| crystal | space group | system | functional | theoretical electronic band gap [eV] | lab value |
|---|---|---|---|---|---|
| Ba4Ge3S9Cl2 | P6_3, #173 | geometry: r2SCAN-rVV10 | an optimally tuned hybrid with spin-orbit coupling | 4.62 | band gap = 2.91 eV (hexagonal) |
| RhCeAs | Pnma, #62 | - | HSE06+D3 | 0.00 | - |